Calculated properties

SrRuIr<sub>2</sub>Ga<sub>4</sub> in #166
functional: r2SCAN
calculated band gap: 0.0 eV

Tl<sub>2</sub>U<sub>3</sub>S<sub>8</sub> in #12
functional: HSE06
calculated band gap: 0.3 eV